DFT results

crystal; case; functional; remark; Bader effective charge of silicon in the ground state [e]; atoms-in-molecules (AIM) charge on Si with the core vacancy present and its charge counted [e]
bare NiSi(010), in the setting Pnma, whose b is the shortest axis; "surface Si atom (bonded to 4 Ni and Si, and to Ti of the adsorbate; 0.2 Å above the adsorbate-free surface's top heavy atom) beside intact adsorbed Ti(OiPr)4, coverage 0.44 per nm²"; r2SCAN on r2SCAN+rVV10 geometries; "the thin slab distorts; the surface is metastable, as it has a lower form; partly dissociated, with a bond stretched by over 18%"; 0.01; -0.70